At the r2SCAN level, NiAs-type FeN (space group P63/mmc) shows a number of electrons in occupied 3d states per Fe atom of 6.2, a centroid of the occupied Fe 3d PDOS (EF = 0) of -3.94 eV, a number of electrons in occupied 2p states per N atom of 4.3 and a centroid of the occupied N 2p PDOS (EF = 0) of -5.16 eV.
At the r²SCAN+rVV10 level, C9H11O3N (space group P1) shows a number of electrons in occupied 2p states per N atom of 3.6 and an occupied N 2p band centre relative to the VBM of -5.92 eV.
At the r2SCAN level, Ni2ZnIn2 (space group Immm) shows a number of electrons in occupied 3d states per Ni atom of 9.0, a centroid of the occupied Ni 3d PDOS (EF = 0) of -1.86 eV, a number of electrons in occupied 3d states per Zn atom of 10, a centroid of the occupied Zn 3d PDOS (EF = 0) of -7.52 eV, a number of electrons in occupied 5s states per In atom of 1.2 and a centroid of the occupied In 5s PDOS (EF = 0) of -5.85 eV.
At the r2SCAN level, LaNiSi3 (space group Cmmm) shows a number of electrons in occupied 3p states per Si atom of 2.8 and a centroid of the occupied Si 3p PDOS (EF = 0) of -3.42 eV.